{"compound": "interstitially incorporated H close to where an amorphous HfO₂ film meets a single layer of WS₂", "system": "0.4 Å into the monolayer WS2 from interface 2, bonded to 1 O at charge +1, bonded to 1 Hf at charge -1", "method": "r2SCAN+rVV10", "remark": "one site in one model; a metastable level in HSE06; the same calculation in HSE06 missed its lab check", "(0/-1) charge transition level above the VBM of monolayer WS₂ [eV]": 0.62}